DFT results

[r2SCAN+rVV10 shifted to the HSE06 gap] HgRuBr6 (space group #12): refractive index (589 nm, 44° from c) = 2.36, n(589 nm) at 31° from the b axis = 2.52, index of refraction at 589 nm along a principal axis tilted 53° from a = 2.70